Simulation summary

Task: estimate the optB88-vdW//r2SCAN+rVV10 result for HfCl4 adsorbed on 2×1-reconstructed Ge(100) with both atoms of each dimer terminated by one H apiece (A = 1.28 nm² per cell) (remark: not checked against measurements).
Answer: energy change on adsorption of the intact molecule (negative if bound) -0.63 eV

Task: estimate the transition-state theory on r2SCAN+rVV10 result for bis(ethylbenzene)molybdenum adsorbed on bare C54-TiSi2(001) (1.57 nm² cell) (remark: not checked against measurements; a structure isn't fully relaxed; the adsorbed molecule has a nearly broken bond; the slab has a lower form).
Answer: Arrhenius activation energy Ea,des for desorption of the intact molecule, T = 250 °C 2.77 eV, log10 of the prefactor of molecular desorption in s⁻¹ at 250 °C 19.8, log10[k_des,mol (s⁻¹)] at 150 °C -13.3, log10[k_des,mol (s⁻¹)] at 250 °C -6.9, log10[k_des,mol (s⁻¹)] at 350 °C -2.7 and log10[k_des,mol (s⁻¹)] at 450 °C 0.4

Task: estimate the transition-state theory on HSE06-D3(BJ)//r2SCAN+rVV10 result for the reaction Ru(C5H5)(CO)2* + H2 → RuH(C5H5)(CO)2* + H* (with that H on an atom that held the fragment, and then RuC7H6O2 leaves to the gas) on amorphous WO3 with 4.1 OH per nm² (a model of tungsten's native oxide), carrying the product of O-H* + RuCpEt(CO)2 → O-Ru(C5H5)(CO)2* + C2H6 (surface cell area 1.46 nm², p = 10 Pa) (remark: not checked against measurements; an upper limit; one patch of a glass that a learned potential made; the precursor's own reaction is doubtful).
Answer: log10(r_net / s⁻¹) per site at 150 °C, competing reactions neglected -9.5, log10(r_net / s⁻¹) per site at 250 °C, competing reactions neglected -7.0, log10(r_net / s⁻¹) per site at 350 °C, competing reactions neglected -5.2 and log10(r_net / s⁻¹) per site at 450 °C, competing reactions neglected -3.9

Q: What does HSE06-D3(BJ)//r2SCAN+rVV10 give for the reaction Hf(NMe2)4 → HfC8H24N4(H)* (in which the surface's O-H bond parts, with what it took from the surface in brackets; Hf(NMe2)4 = tetrakis(dimethylamido)hafnium) at a full inhibitor layer of 1-hexyne (bound by BuCCH + OH* → C6H9* + H2O; 5.0 per nm²) on a-HfO2 slab with 6.7 surface OH per nm² (A = 1.19 nm² per cell) (remark: not checked against measurements; a product has no bond to the surface, and might desorb; one patch of a glass that a learned potential made; the inhibitors move aside, over an unknown barrier)?
A: The ΔE, separated reactants → adsorbed products is 2.16 eV.

Q: What does transition-state theory on r2SCAN+rVV10 give for HfCl4 adsorbed on a full inhibitor layer of phenylphosphonic acid (bound by PhPO3H2 + OH* → PC6H6O3* + H2O; 3.4 per nm²) on a-SiO2 slab with 4.1 surface OH per nm² (surface cell area 1.45 nm², p = 10 Pa) (remark: not checked against measurements; one patch of a glass that a learned potential made; the slab has a lower form; with estimated vibrations)?
A: The log10 of the equilibrium fractional coverage of the molecular (non-dissociated) precursor state at 250 °C, ignoring its reactions is 0.0.

Q: What does optB88-vdW//r2SCAN+rVV10 give for AlCl3 adsorbed on a full inhibitor layer of aniline (bound by aniline → C6H6N* + ½ H2; 2.6 per nm²), less one molecule per cell, on bare Mo(110) slab (A = 1.54 nm² per cell) (remark: not checked against measurements)?
A: The energy change on adsorption of the intact molecule (negative if bound) is -3.07 eV.

Task: estimate the r2SCAN+rVV10 result for bis(ethylcyclopentadienyl)ruthenium adsorbed on a full inhibitor layer of butylphosphonic acid (bound by BuPO3H2 → PC4H10O3* + H*; 2.8 per nm²) on native oxide of Co metal (wurtzite CoO(0001) model, 5.7 bridging OH groups per nm²) (A = 1.40 nm² per cell).
Answer: d(H_ads–O_surf), shortest 2.43 angstrom, precursor Ru height above the top non-hydrogen atom of the undisturbed layer -0.6 angstrom and net Bader charge of the adsorbed molecule 0.02 e

Q: What does rev-vdW-DF2//r2SCAN+rVV10 give for the reaction MoOCl4 → MoCl4* + O* on Si0.5Ge0.5(100)-(2×1), with one H on each dimer atom (1.22 nm² cell) (remark: r2SCAN+rVV10 missed its lab check on barriers; a higher saddle may lie on the way; one random arrangement of the alloy; other bonds change too)?
A: The apparent activation energy relative to the separated reactants is 0.19 eV.

Task: estimate the transition-state theory on rev-vdW-DF2//r2SCAN+rVV10 result for Mo(CO)6 adsorbed on a full inhibitor layer of trichloro(propyl)silane (bound by Si(nPr)Cl3 → SiC3H7Cl2* + Cl*; 1.7 per nm²) on TiN(100) (clean surface) (A = 1.78 nm² per cell) (remark: not checked against measurements; with estimated vibrations).
Answer: Arrhenius activation energy Ea,des for desorption of the intact molecule, T = 250 °C 0.83 eV, log10[k_des,mol (s⁻¹)] at 150 °C 8.9, log10[k_des,mol (s⁻¹)] at 250 °C 10.9 and log10[k_des,mol (s⁻¹)] at 350 °C 12.1

Q: What does transition-state theory on r2SCAN+rVV10 give for the reaction Ru(EtCp)2 → C14H17Ru* + H* (by C-H scission; Ru(EtCp)2 = bis(ethylcyclopentadienyl)ruthenium) at a full inhibitor layer of butanethiol (bound by BuSH → C4H9S* + ½ H2; 6.1 per nm²) on bare W(110) (1.48 nm² cell, gas at 10 Pa) (remark: not checked against measurements; from a constrained structure, not a true saddle; the final products' energy is unknown; with estimated vibrations)?
A: The log10(r_net / s⁻¹) per site at 150 °C, competing reactions neglected is -63.6, the log10(r_net / s⁻¹) per site at 250 °C, competing reactions neglected is -51.8 and the log10(r_net / s⁻¹) per site at 350 °C, competing reactions neglected is -43.7.

Task: estimate the rev-vdW-DF2//r2SCAN+rVV10 result for the reaction Ru(acac)3 → C15H20O6Ru* + H* (by C-H scission; Ru(acac)3 = tris(acetylacetonato)ruthenium) on bare Co(0001) slab (A = 1.47 nm² per cell) (remark: not checked against measurements).
Answer: ΔE, separated reactants → adsorbed products -1.96 eV

Q: What does rev-vdW-DF2//r2SCAN+rVV10 give for the reaction MoO2Cl2 → MoO2Cl* + Cl* at a full inhibitor layer of bis(dimethylamino)dimethylsilane (bound by SiMe2(NMe2)2 → SiC4H12N* + C2H6N*; 1.3 per nm²), less one molecule per cell, on distorted cubic TaN(100), bare (A = 1.54 nm² per cell) (remark: not checked against measurements; its electronic state is in doubt; other bonds change too; the ideal slab's distortion is peculiar to this cell)?
A: The ΔE, separated reactants → adsorbed products is -6.28 eV.

Q: What does r2SCAN+rVV10 give for the reaction [C4H9S]* + Hf(NMe2)4 → NMe2* + [C4H9S]Hf(NMe2)3 (Hf(NMe2)4 = tetrakis(dimethylamido)hafnium) at a full inhibitor layer of butanethiol (bound by BuSH + OH* → C4H9S* + H2O; 3.8 per nm²) on native-oxide model for ruthenium consisting of a disordered RuO2 layer on Ru(0001) with 3.8 OH per square nanometre (A = 1.57 nm² per cell) (remark: not checked against measurements; from a constrained structure, not a true saddle; its electronic state is in doubt; one patch of a glass that a learned potential made)?
A: The apparent activation energy relative to the separated reactants is 0.57 eV and the activation barrier from the adsorbed state is 1.72 eV.

Task: estimate the transition-state theory on rev-vdW-DF2//r2SCAN+rVV10 result for tricarbonyl(trimethylenemethane)ruthenium adsorbed on a full inhibitor layer of aniline (bound by aniline → C6H6N* + ½ H2; 3.7 per nm²) on bare Cu(110) slab (A = 1.08 nm² per cell) (remark: not checked against measurements; with estimated vibrations).
Answer: log10[k_des,mol (s⁻¹)] at 150 °C 12.7

Task: estimate the transition-state theory on r2SCAN+rVV10 result for the reaction MoO2Br* + H2 → MoHOBr(OH)* on amorphous Al2O3 with 7.2 OH/nm², functionalized by O-H* + MoO2Br2 → O-MoO2Br* + HBr (surface cell area 1.11 nm², p = 10 Pa) (remark: not checked against measurements; one patch of a glass that a learned potential made; the product can fall back, so it assumes a further step that takes 1 s; the slab has a lower form; with estimated vibrations).
Answer: log10(r_net / s⁻¹) per site at 150 °C, competing reactions neglected -16.9, log10(r_net / s⁻¹) per site at 250 °C, competing reactions neglected -15.6, log10(r_net / s⁻¹) per site at 350 °C, competing reactions neglected -14.9 and log10(r_net / s⁻¹) per site at 450 °C, competing reactions neglected -14.4

Q: What does transition-state theory on rev-vdW-DF2//r2SCAN+rVV10 (no better than guessing on published processes) give for the initial uptake of (cyclopentadienyl)trimethoxohafnium with no inhibitor on Cu(111) (bare) versus SiOCH, represented by methylated amorphous SiO2 with 2.8 Si–CH3 and 1.4 OH per nm² (precursor partial pressure 10 Pa) (remark: this method missed its lab check on sticking probabilities; first steps on ideal surfaces, not a film's selectivity; one patch of a glass that a learned potential made; the slab may have a lower form; this approach missed its lab check on selectivity)?
A: The base-10 logarithm of the uptake rate on Cu(111) relative to SiOCH at 150 °C is -6.8 and the base-10 logarithm of the uptake rate on Cu(111) relative to SiOCH at 250 °C is -5.5.

Task: estimate the r2SCAN+rVV10 result for the reaction Si-H* + MoCl5 → Si-Cl* + MoHCl4 on Si(100)-(2×1), with one OH and one H on each dimer, and every OH on the same side of the row (1.18 nm² cell) (remark: this method missed its lab check on barriers; a lower path may exist; a lower, reacted state exists; includes a surface proton's move).
Answer: activation barrier from the adsorbed state 1.25 eV

Task: estimate the transition-state theory on ωB97M-V//r2SCAN+rVV10 result for H2 adsorbed on β-Si3N4(0001) with 6.0 OH and 6.0 NH per nm², carrying the product of O-H* + Ru(EtCp)(dmpd) → O-Ru(EtCp)* + Hdmpd (1.50 nm² cell) (remark: not checked against measurements; includes a rearrangement of the surface; the reference surface relaxed to a lower form; the slab has a lower form).
Answer: Arrhenius activation energy Ea,des for desorption of the intact molecule, T = 250 °C 0.42 eV, log10[k_des,mol (s⁻¹)] at 150 °C 10.2, log10[k_des,mol (s⁻¹)] at 250 °C 11.2, log10[k_des,mol (s⁻¹)] at 350 °C 11.8 and log10[k_des,mol (s⁻¹)] at 450 °C 12.3

Q: What does RPBE//r2SCAN+rVV10 give for an inhibitor layer of (dimethylamino)trimethylsilane (bound by SiMe3(NMe2) → SiC5H14N* + ½ H2) on bare Rh(111) slab (A = 0.99 nm² per cell) (remark: r2SCAN+rVV10 missed its lab check on layers' densities and losses; its electronic state is in doubt)?
A: The saturation uptake per unit area, until sites run out or further molecules gain over 1.0 eV less than the first is 1.0 molecules per nm².

Task: estimate the rev-vdW-DF2//r2SCAN+rVV10 result for bis(acetylacetonato)dicarbonylruthenium adsorbed on a full inhibitor layer of acetic acid (bound by AcOH → C2H3O2* + ½ H2; 7.6 per nm²) on bare Ru(0001) (1.57 nm² cell) (remark: not checked against measurements).
Answer: energy change on adsorption of the intact molecule (negative if bound) -0.43 eV

Q: What does transition-state theory on r2SCAN+rVV10 give for the reaction [C6H5N]H* + Hf(NMe2)4 → [C6H5N]Hf(NMe2)3* + HNMe2 (Hf(NMe2)4 = tetrakis(dimethylamido)hafnium) at a full inhibitor layer of aniline (bound by aniline → C6H6N* + H*; 2.7 per nm²), less one molecule per cell, on bare NiSi(010) slab cut from the Pnma cell with b as its shortest edge (surface cell area 1.13 nm², p = 10 Pa) (remark: not checked against measurements; the slab has a lower form; with estimated vibrations)?
A: The log10(r_net / s⁻¹) per site at 150 °C, competing reactions neglected is -0.6, the log10(r_net / s⁻¹) per site at 250 °C, competing reactions neglected is -1.9 and the log10(r_net / s⁻¹) per site at 350 °C, competing reactions neglected is -2.7.

Task: estimate the transition-state theory on rev-vdW-DF2//r2SCAN+rVV10 result for the reaction Ru(EtCp)2 → C14H17Ru* + H* (by C-H scission; Ru(EtCp)2 = bis(ethylcyclopentadienyl)ruthenium) at a full inhibitor layer of 3-hexyne (bound by hexyne + H* → C6H11*; 2.7 per nm²) on amorphous MoO3 with 4.1 OH per nm² (a model of molybdenum's native oxide) (1.46 nm² cell, gas at 10 Pa) (remark: not checked against measurements; a higher saddle may lie on the way; its electronic state is in doubt; no saddle was found; one patch of a glass that a learned potential made; the product can fall back, so it assumes a further step that takes 1 s; the products lie above the transition state; with estimated vibrations).
Answer: log10(r_net / s⁻¹) per site at 150 °C, competing reactions neglected -15.6, log10(r_net / s⁻¹) per site at 250 °C, competing reactions neglected -15.3 and log10(r_net / s⁻¹) per site at 350 °C, competing reactions neglected -15.0

Task: estimate the r2SCAN+rVV10 result for H2 adsorbed on AlN(0001), with NH2 on three in four of the top Al atoms and NH3 on the rest, carrying the product of N-H* + MoO2(acac)2 → N-MoO(OH)(acac)2* (A = 1.00 nm² per cell) (remark: the polar slab has an unscreened field; the precursor's own reaction is doubtful; the reference surface relaxed to a lower form).
Answer: d(H_ads–O_surf), shortest 2.39 angstrom and net Bader charge of the adsorbed molecule 0.00 e

Task: estimate the rev-vdW-DF2//r2SCAN+rVV10 result for the reaction Ru(dmbd)(CO)2* + H2 → Ru(dmbd)(CO)2(H2) (which leaves the surface) on hydroxylated monoclinic ZrO2(-111), with 4.5 bridging OH per nm², carrying the product of Ru(dmbd)(CO)3 → Ru(dmbd)(CO)2* + CO (A = 1.33 nm² per cell) (remark: not checked against measurements).
Answer: activation barrier from the adsorbed state 0.71 eV, apparent activation energy relative to the separated reactants 0.54 eV, ΔE, separated reactants → adsorbed products 0.07 eV, reaction energy to the fully separated products, referenced to the separated reactants 0.60 eV and desorption energy E_des of the gas-phase product 0.53 eV